Computed values

| compound | space group | theory | result |
|---|---|---|---|
| tetragonal CH₄N₂Se | No. 129 | SOGGA11 | mean electron effective mass 1.06 m_e |
| orthorhombic La₃FeO₆ | No. 36 | DFT-r2SCAN | largest spin moment on one atom 3.920 μB; median energy of the optical transitions 8.417 eV |
| Ru2CoNiAl4 | P4mm | MACE-MPA-0 (machine-learned potential) | formation energy -0.65 eV/atom |
| trigonal Cd₅NiO₆ | No. 157 | TASK | net magnetic moment 0.18 μB/atom |